Computed values

| Crystal | Space group | Functional | Result |
|---|---|---|---|
| C15 HfCo2 | Fd-3m | DFT-r2SCAN | hafnium 5d density of states at the Fermi energy per eV per hafnium atom 0.39; cobalt 3d density of states at the Fermi energy per eV per cobalt atom 0.34 |
| Ba8CoNb6O24 | P-3m1 | DFT-HSE06 | theoretical band gap 3.28 eV |
| Ga4 Ni1 Pd2 Sr1 | R3̄m | DFT-r2SCAN | strontium 4d density of states at the Fermi energy per eV per strontium atom 0.36; nickel 3d density of states at the Fermi energy per eV per nickel atom 0.46; palladium 4d density of states at the Fermi energy per eV per palladium atom 0.20; gallium 4s density of states at the Fermi energy per eV per gallium atom 0.053; gallium 4p density of states at the Fermi energy per eV per gallium atom 0.29 |
| Zn8Ga | I4/mmm | DFT-r2SCAN | intraband plasma frequency 10.41 eV; root-mean-square Fermi velocity 14.8 ×10⁵ m/s; product of electrical resistivity ρ and carrier mean free path λ 7.05 ×10⁻¹⁶ Ω m²; lowest free-carrier plasma energy 10.32 eV; largest principal value of ωp 10.60 eV; ρ0λ along the best axis 6.75 ×10⁻¹⁶ Ω m² |
| BaEr4Si5O17 | P21/m | DFT-r2SCAN | per-atom electron population of the occupied O(2p) states 5.1; O 2p-band center vs. VBM (occupied states) -2.25 eV |
| Ni2 Y1 Zn10 | Fmmm | DFT-r2SCAN | CIELAB lightness L* 82; colour parameter a* 1; b* coordinate in CIELAB colour space 3; CIELAB chroma C* 3 |
| Co5 K1 Se8 | C2/m | DFT-r2SCAN | main component Vzz of the EFG tensor at K -1.93 ×10²¹ V/m²; EFG asymmetry (K) 0.68; magnitude of CQ(K) 2.82 MHz; maximum potassium nuclear quadrupole resonance (NQR) frequency 1.51 MHz |
| Ca1 Rh8 Y3 | R3m | DFT-r2SCAN | stiffness coefficient c11 253 GPa; stiffness coefficient c12 118 GPa; stiffness coefficient c13 107 GPa; stiffness coefficient c33 264 GPa; stiffness coefficient c44 57.7 GPa; stiffness coefficient c14 -14.3 GPa |